DFT results

Crystal & System & Method & Remark & Free-surface segregation energy from a substitutional site in bulk Rh (negative if bound) (solute at its most stable site on either fracture surface) [eV] \\
\hline
Sc segregated at the Σ5 (210)[001] symmetric tilt grain boundary in fcc Rh & Γ = 1/0.81 atoms/nm² & r²SCAN & not checked against measurements; the host has moments that may be an artifact & -0.86 \\